We ran rev-vdW-DF2 on In2O3 (space group R-3) and found that its theoretical lowest direct band-gap energy E_dir is 1.225 eV. In the lab, In2O3 (Ia-3) shows a band gap of 2.6 eV.